With PET-OMAD-S (machine-learned potential), we obtain for a tetragonal CsSrCl3(100) slab (film thickness 15.5 Å) a γ_surf of 0.22 J/m^2.
With PET-OMat-S (machine-learned potential), we obtain for an orthorhombic HfMoN2(100) slab in No. 62 (film thickness 10.9 Å) a γ_surf of 2.73 J/m^2.